DFT results

Calculations on H2 adsorbed on Al-terminated Al3Ti(110) precovered with 8.6 I per nm² (1.4 nm² cell) with r2SCAN+rVV10//rev-vdW-DF2 (remark: the same calculation in rev-vdW-DF2 missed its lab check on clean surfaces; the surface itself rearranges; the layer rearranges into a lower form than its reference; the layer has a lower arrangement that the search missed; the search may have missed a lower arrangement of the layer; may include a further rebuilding of the surface) yield an adsorption energy (negative if bound) of -0.06 eV and a change in adsorption energy from the clean surface (positive if weaker) of -0.02 eV.
With r²SCAN, we obtain for Pd at the Σ19 (116)[1-10] STGB in bcc Mo (energetically preferred site, 0.61 nm² of boundary area per solute atom) a shortest Pd-Mo distance from the solute of 2.45 Å, a Bader charge of the Pd solute of -0.92 e and a Voronoi volume of the Pd solute of 16.2 Å³.
With HSE06, we obtain for Se_{O} in monoclinic gallia (O site with 3 Ga ligands, mean bond length 1.91 Å, net spin moment 1 μB when the charge is +1 and 0 μB when it is 0) (remark: one charge is never the lowest (negative U)) a mass-weighted displacement ΔQ between the charge states (+1/0) of 2.77 amu^½ Å and a largest displacement of an atom between the charge states (+1/0) of 0.21 Å.
Calculations on He hopping between interstitial positions in cubic tantalum monocarbide (path: the lowest for long-range travel) with RPBE (remark: not checked against measurements) yield a lowest principal value of the saddle's elastic dipole less the ground state's orientation average (positive if it expands the crystal) of -10.7 eV, a middle principal value of the saddle's elastic dipole less the ground state's orientation average (positive if it expands the crystal) of 9.5 eV and a highest principal value of the saddle's elastic dipole less the ground state's orientation average (positive if it expands the crystal) of 12.7 eV.
Calculations on an O atom (bonded to 3 In and 1 Zn; 3.15 Å from the defect) at an O vacancy (charge +2; the missing O was bonded to 1 In and 2 Zn; nearest metals Zn at 2.0 Å, Zn at 2.1 Å, In at 2.3 Å, Zn at 3.2 Å and In at 3.6 Å) in amorphous oxide of In and Zn in the atomic ratio 5:1 with LAK on r2SCAN geometries (remark: such values missed their lab check; a learned potential made the glass) yield a quadrupole coupling C_Q of ¹⁷O of 4.79 MHz.
Calculations on Mg/Hf co-substituted wurtzite Al₀.₇₅Sc₀.₂₅N with cation-site fractions of 2.08% Mg and 2.08% Hf (stress-free, one Al₃₄Sc₁₂HfMgN₄₈ SQS, homogeneous ferroelectric reversal along the path through the layered-hexagonal nonpolar reference) with PBEsol (remark: not checked against measurements) yield a switching barrier of 75.6 meV per formula unit, an energy of the reversed state relative to the start, with the dopants left in place of 6.2 meV per formula unit and a spontaneous polarization (half the charge switched along c) of 113.5 μC/cm².
With PBEsol, we obtain for randomly placed Co atoms on Ru sites in Ru in P63/mmc (12.0 per 100 lattice sites, begun with parallel moments) a shortest distance from Co to the nearest Co of 2.54 Å, a shortest distance from Co to the nearest Ru of 2.53 Å and a shortest distance from Ru to the nearest Ru of 2.55 Å.
Calculations on the (N_{O} + Al_{Hf}) complex in o-hafnium dioxide in Pca2₁ (charge -1, spin 1/2, on the O site with 3 Hf at a mean 2.10 Å, about C1 symmetry, nucleus: N with 1 Al at 1.97 Å and 2 Hf at 2.22 to 2.23 Å, part of the defect and with the most spin) with r2SCAN on HSE06 geometries (remark: the electron may be partly the host's own; in a test radical the isotropic part was over 25% off the all-electron value) yield an isotropic ¹⁴N hyperfine coupling a of 47.9 MHz and an axial ¹⁴N hyperfine coupling b (A∥ = a + 2b) of 38.1 MHz.
With PBEsol ΔSCF on r2SCAN+rVV10 geometries, we obtain for a surface Ta atom (bonded to 5 N, and to O and C of the adsorbate; 0.6 Å below the adsorbate-free surface's top heavy atom; one of 2 alike) beside intact adsorbed W(CO)6 on distorted form of the adsorbate-free c-TaN(100) surface (surface concentration Γ = 0.65 nm⁻²) (remark: its lab check passed, but had no case like this; the thin slab distorts; the surface is metastable, as it has a lower form; a lower magnetic state wasn't used; the slab is probably too thin, so it may be 0.4 eV off) a core-level Ta 4f7/2 binding-energy shift (relative to the substrate's own line) of 0.04 eV.
With harmonic transition-state theory on r2SCAN+rVV10//rev-vdW-DF2, we obtain for the reaction SiH2I2* → SiH2I* + I* on Ni-terminated δ-Ni2Si(100) (axes b < a < c) precovered with 5.7 I per nm² (1.05 nm² cell) (remark: the same calculation in rev-vdW-DF2 missed its lab check on clean surfaces' barriers; an adsorbed state may be short-lived; a lower path, on which other bonds change too, may exist) a log10 of the forward rate constant in s⁻¹ (200 °C) of 5.5, a log10 of the forward rate constant in s⁻¹ (300 °C) of 6.7, a log10 of the forward rate constant in s⁻¹ (400 °C) of 7.6 and a log10 of the backward rate constant in s⁻¹ (300 °C, per site at unit coverages) of 1.9.
Calculations on the band of the Si-Cl stretch of Cl bonded to Si (one mode per cell) at the reacting site before the step Cl* + H* → HCl(g) (at neighbouring atoms of two dimers in one row (Si-Cl and Si-H)) on otherwise clean Si0.25Ge0.75(001)-2×1 (2.5 nm² surface cell) with rev-vdW-DF2 yield a harmonic wavenumber of 470 cm-1.
Calculations on the reaction In* + 3 F* + 2 Hacnac(g) → In vacancy + InF(acnac)2(g) + 2 HF(g) (acnac = 4-iminopent-2-en-2-olate) at a top In atom (originally bonded to 6 F) on InF₃ (01-12) (1.17 nm² supercell) with HSE06-D3(BJ)//r2SCAN+rVV10 (remark: r2SCAN+rVV10 missed its lab check on which materials etch) yield an overall reaction energy per atom removed of 3.57 eV.
With r²SCAN, we obtain for a free-standing 0.74 nm thick (111) film of trimolybdenum silicide in Pm-3n (11 atomic layers thick, Si-terminated top and bottom, current in the [1-21] direction at 300 K) (remark: not checked against measurements) a ballistic conductance per width of 3.27 G₀/nm, a ballistic conductance per cross-sectional area of 0.342 ×10¹⁵ S/m², a ratio to the bulk's ballistic conductance per area of 0.430 and a ratio to the bulk's conductivity (at the same constant relaxation time) of 0.116.
With rev-vdW-DF2, we obtain for the band of the antisymmetric C-H stretch of CH3 bonded to N (the 3rd highest in wavenumber of 3 such; one mode per cell) at the reacting site before the step O-H* + (O)2Hf(NEtMe)2* → (O)3Hf(NEtMe)* + HNEtMe (earlier: Hf(NEtMe)4 binds at O-H and loses NEtMe as HNEtMe, then the grafted group loses NEtMe as HNEtMe to another O-H) on a-SiO₂ with 4.1 surface OH sites per nm² (1.5 nm² surface cell) (remark: such values missed their lab check in r2SCAN+rVV10; one small patch, and a learned potential made the glass) a harmonic wavenumber of 2904 cm-1.
Calculations on interstitial H in a stack of amorphous Al2O3 between TiN(001) electrodes with 5.2 more O per nm² (3.2 Å inside the electrode from interface 1, 8.6×10¹³ per cm²) with r²SCAN (remark: one site in one model; not checked against measurements) yield a formation energy at the electrode's Fermi level (against H2 molecules) of 2.32 eV.
Calculations on the reaction N-AlMe(OiPr)* + NH2 → N-Al(NH2)(OiPr)* + Me (ligand's substitution by a radical; following N-H* + AlMe2(OiPr) → N-AlMe(OiPr)* + CH4; the grafted Al is bonded to one N and one NH2 of the surface) on AlN(10-10) with Al-NH₂ and N-H surface groups, one on each top Al and N atom (0.93 nm² supercell) with transition-state theory on r2SCAN+rVV10 (remark: not checked against measurements) yield a log10 of the rate constant of crossing the barrier in s⁻¹ (from the adsorbed state, 300 °C) of 1.5 and a log10 of the rate constant of crossing the barrier in s⁻¹ (from the adsorbed state, 400 °C) of 3.1.